First-principles data

HSE06 (relaxed in HSE06) predicts that interstitial O in amorphous In-Ga-Zn oxide (In:Ga:Zn = 2:1:3) (at a site where it rests at charge 0 as a peroxide ion, with O bonded to Ga at 1.91 Å, In at 2.38 Å, and O bonded to Zn at 2.01 Å, Zn at 2.02 Å, Zn at 2.15 Å) (remark: a learned potential made the glass; not checked against measurements, and a related check on crystals missed; one site in one model; includes a lasting rearrangement of the glass) has an effective correlation energy U of -1.05 eV. RPBE//rev-vdW-DF2 predicts that the reaction SiCl2F2* → SiCl2F* + F* on Si-terminated NiSi2(111) (remark: DFT didn't follow the whole path) has an energy of the transition state relative to the gas-phase reactant of 1.38 eV. r²SCAN-D4//ωB97X-D3(BJ) gives the gas-phase dissociation TiCpMe3 → TiMe3 + Cp (remark: not checked against measurements) a bond dissociation energy at 0 K of 3.73 eV. CCSD(T)//PBE0-D3(BJ) predicts that the gas-phase reaction Si(nPr)(OMe)3 → Si(nPr)(OMe)2 + OMe (remark: not checked against measurements) has a bond dissociation enthalpy at 298 K of 515.8 kJ/mol.